Simulation summary

Li₄H₄SeSO₁₀ [P1] by GGA-PBEsol → energy of mixing from Li2H2SeO5 and Li2H2SO5 in the P21 structure 0.818 meV/atom